Simulation summary

## body-centered cubic W (100) grown on ferroelectric orthorhombic HfO2 (100)
r²SCAN+rVV10 results
shortest film–substrate distance: 2.00 Å
dipole potential step across the interface: -0.332 eV

## PbTe (100)/4H SiC (11-20)
r²SCAN+rVV10 with HSE06 band edges results
valence band offset ΔEv (positive if lower in the substrate): 0.900 eV
conduction band offset ΔEc (positive if lower in the substrate): -1.86 eV

## ScTe (10-11) grown on TaAs2 (20-1)
r²SCAN+rVV10 results
interface separation energy: 2.07 J m-2
shortest film–substrate distance: 2.55 Å
work function of the film minus that of the substrate: -1.62 eV

## Mg (0001) grown on FeNi3 (111)
r²SCAN+rVV10 results
interface separation energy: 2.74 J m-2
shortest film–substrate distance: 2.47 Å
work function of the film minus that of the substrate: -1.25 eV